Simulation summary

r2SCAN predicts that an In atom (bonded to 5 O; 3.61 Å from the defect) at interstitial H (charge -1; as H on metal; nearest metals Ga at 1.7 Å, In at 1.9 Å, Zn at 2.8 Å, Zn at 2.9 Å and Zn at 3.2 Å) in amorphous In-Ga-Zn oxide (In:Ga:Zn = 1:1:2) (remark: not checked against measurements; a learned potential made the glass; usually not the lowest form at this charge; without the cell's charged background, about 0.2 eV higher per unit of positive charge; with the core hole its sign may differ) has an In 1s binding energy shift in the initial-state approximation, relative to the In mean in the pristine film of -0.05 eV and an In 1s binding energy shift in the initial-state approximation, relative to the same atom without the defect of -0.03 eV. r2SCAN gives an In atom (with a share of the trapped electrons; neighbours O at 2.24, 2.24, 2.27, 2.35 and 2.36 Å; nearest metal In at 2.97 Å; 2.15 Å from the defect) at an O vacancy (charge 0; the missing O was bonded to 4 In; nearest metals In at 1.6 Å, In at 2.2 Å, In at 2.2 Å, In at 2.6 Å and In at 3.6 Å) in amorphous In-Ga oxide (In:Ga = 2:1) (remark: not checked against measurements; a learned potential made the glass; with the core hole its sign may differ) an In 1s binding energy shift in the initial-state approximation, relative to the In mean in the pristine film of 0.73 eV and an In 1s binding energy shift in the initial-state approximation, relative to the same atom without the defect of 0.10 eV. r2SCAN predicts that an In atom (bonded to 6 O; 3.80 Å from the defect) at an O vacancy holding one H (charge +1; as H on metal; the missing O was bonded to 1 In, 2 Ga and 1 Zn; nearest metals Ga at 1.8 Å, In at 2.3 Å, Ga at 2.8 Å, Zn at 2.9 Å and Zn at 3.2 Å) in amorphous mixed oxide of indium, gallium and zinc in the atomic proportions 1:4:1 (remark: not checked against measurements; a learned potential made the glass; without the cell's charged background, about 0.2 eV higher per unit of positive charge; with the core hole its sign may differ) has an In 1s binding energy shift in the initial-state approximation, relative to the In mean in the pristine film of -0.03 eV and an In 1s binding energy shift in the initial-state approximation, relative to the same atom without the defect of 0.46 eV. r2SCAN gives an In atom (bonded to 6 O; to 5 O without the defect; 2.38 Å from the defect) at interstitial H (charge -1; as a hydroxyl; nearest metals In at 2.4 Å, In at 2.6 Å, In at 2.6 Å, In at 2.9 Å and In at 2.9 Å) in amorphous In2O3 (remark: not checked against measurements; a learned potential made the glass; it may ionize in a larger cell; metals trap two of the electrons, and in HSE06 such forms are almost never as stable as charge +1; includes a lasting rearrangement of the glass; without the cell's charged background, about 0.2 eV higher per unit of positive charge; with the core hole its sign may differ) an In 1s binding energy shift in the initial-state approximation, relative to the In mean in the pristine film of 0.44 eV and an In 1s binding energy shift in the initial-state approximation, relative to the same atom without the defect of 0.05 eV. r2SCAN gives an In atom (bonded to 5 O; 3.19 Å from the defect) at an O vacancy holding two H (charge +2; as one H on metal and a hydroxyl; the missing O was bonded to 3 In; nearest metals In at 2.1 Å, In at 2.1 Å, In at 2.2 Å, In at 3.0 Å and In at 3.5 Å) in amorphous mixed oxide of indium, gallium and zinc in the atomic proportions 4:1:1 (remark: not checked against measurements; a learned potential made the glass; the structure isn't a minimum in HSE06; without the cell's charged background, about 0.2 eV higher per unit of positive charge; with the core hole its sign may differ) an In 1s binding energy shift in the initial-state approximation, relative to the In mean in the pristine film of 0.39 eV and an In 1s binding energy shift in the initial-state approximation, relative to the same atom without the defect of 0.06 eV. r2SCAN gives an In atom (bonded to 6 O; 3.09 Å from the defect) at an O vacancy with one H 3.4 Å away (charge -1; as H on metal; the missing O was bonded to 2 In, 1 Ga and 1 Zn; the metals nearest to the vacant site are In at 1.9 Å, In at 1.9 Å, In at 2.5 Å, Zn at 2.5 Å and Ga at 3.3 Å) in amorphous In-Ga-Zn oxide (In:Ga:Zn = 3:1:1) (remark: not checked against measurements; a learned potential made the glass; metals trap two of the electrons, and in HSE06 such forms are almost never as stable as charge +1; without the cell's charged background, about 0.2 eV higher per unit of positive charge; with the core hole its sign may differ) an In 1s binding energy shift in the initial-state approximation, relative to the In mean in the pristine film of -0.10 eV and an In 1s binding energy shift in the initial-state approximation, relative to the same atom without the defect of 0.10 eV. r2SCAN predicts that an In atom (bonded to 6 O; 3.87 Å from the defect) at interstitial H (charge -1; as H on metal; nearest metals In at 2.0 Å, In at 2.0 Å, Zn at 2.6 Å, Zn at 3.0 Å and Ga at 3.2 Å) in amorphous mixed oxide of indium, gallium and zinc in the atomic proportions 5:1:3 (remark: not checked against measurements; a learned potential made the glass; usually not the lowest form at this charge; without the cell's charged background, about 0.2 eV higher per unit of positive charge; with the core hole its sign may differ) has an In 1s binding energy shift in the initial-state approximation, relative to the In mean in the pristine film of 0.07 eV and an In 1s binding energy shift in the initial-state approximation, relative to the same atom without the defect of -0.06 eV. r2SCAN predicts that an In atom (neighbours O at 2.09, 2.21, 2.21, 2.23 and 2.37 Å; H at 1.88 Å; nearest metal Zn at 2.95 Å; 1.88 Å from the defect) at an O vacancy holding one H (charge -1; as H on metal; the missing O was bonded to 2 In, 1 Ga and 1 Zn; nearest metals In at 2.0 Å, In at 2.2 Å, Zn at 2.5 Å, Ga at 3.0 Å and Zn at 3.1 Å) in amorphous mixed oxide of indium, gallium and zinc in the atomic proportions 2:1:3 (remark: not checked against measurements; a learned potential made the glass; metals trap two of the electrons, and in HSE06 such forms are almost never as stable as charge +1; without the cell's charged background, about 0.2 eV higher per unit of positive charge; with the core hole its sign may differ) has an In 1s binding energy shift in the initial-state approximation, relative to the In mean in the pristine film of 0.24 eV and an In 1s binding energy shift in the initial-state approximation, relative to the same atom without the defect of 0.29 eV. r2SCAN predicts that an In atom (bonded to 5 O and 1 H; to 5 O without the defect; 2.23 Å from the defect) at interstitial H (charge -1; as H on metal; nearest metals In at 1.8 Å, In at 2.2 Å, In at 2.5 Å, Ga at 3.0 Å and Ga at 3.2 Å) in amorphous indium-gallium oxide (1:1 In:Ga) (remark: not checked against measurements; a learned potential made the glass; usually not the lowest form at this charge; without the cell's charged background, about 0.2 eV higher per unit of positive charge; with the core hole its sign may differ) has an In 1s binding energy shift in the initial-state approximation, relative to the In mean in the pristine film of -0.07 eV and an In 1s binding energy shift in the initial-state approximation, relative to the same atom without the defect of 0.00 eV. r2SCAN predicts that an In atom (bonded to 6 O; 3.78 Å from the defect) at an O vacancy with one H 2.3 Å away (charge -1; as H on metal; the missing O was bonded to 2 In and 2 Ga; the metals nearest to the vacant site are In at 1.8 Å, Ga at 2.2 Å, In at 2.4 Å, Ga at 2.4 Å and In at 2.8 Å) in amorphous In-Ga-Zn oxide (In:Ga:Zn = 3:2:1) (remark: not checked against measurements; a learned potential made the glass; metals trap two of the electrons, and in HSE06 such forms are almost never as stable as charge +1; without the cell's charged background, about 0.2 eV higher per unit of positive charge; with the core hole its sign may differ) has an In 1s binding energy shift in the initial-state approximation, relative to the In mean in the pristine film of 0.27 eV and an In 1s binding energy shift in the initial-state approximation, relative to the same atom without the defect of 0.07 eV. r2SCAN gives an In atom (bonded to 5 O; 3.80 Å from the defect) at interstitial H (charge +1; as a hydroxyl; nearest metals In at 2.4 Å, In at 2.6 Å, Zn at 2.8 Å, In at 2.8 Å and In at 2.8 Å) in amorphous indium-zinc oxide (5:1 In:Zn) (remark: not checked against measurements; a learned potential made the glass; without the cell's charged background, about 0.2 eV higher per unit of positive charge; with the core hole its sign may differ) an In 1s binding energy shift in the initial-state approximation, relative to the In mean in the pristine film of -0.31 eV and an In 1s binding energy shift in the initial-state approximation, relative to the same atom without the defect of 0.07 eV. r2SCAN gives an In atom (bonded to 6 O; to 5 O without the defect; 3.59 Å from the defect) at an O vacancy holding one H (charge +1; as H on metal; the missing O was bonded to 4 In; nearest metals In at 1.9 Å, In at 2.3 Å, In at 2.6 Å, In at 2.8 Å and In at 3.3 Å) in amorphous indium-gallium oxide (3:1 In:Ga) (remark: not checked against measurements; a learned potential made the glass; without the cell's charged background, about 0.2 eV higher per unit of positive charge; with the core hole its sign may differ) an In 1s binding energy shift in the initial-state approximation, relative to the In mean in the pristine film of -0.09 eV and an In 1s binding energy shift in the initial-state approximation, relative to the same atom without the defect of -0.19 eV.